DFT results

- NiCr$_{3}$O$_{6}$ [Pc, no. 7]: r2SCAN+U maximum atomic magnetic moment μ$_{max}$ 2.30 Bohr magnetons, spontaneous magnetization 0.00 T, Fermi-level spin polarization magnitude 0.00 %, energy change from FM to the most stable non-FM ordering -8.4 meV per magnetic atom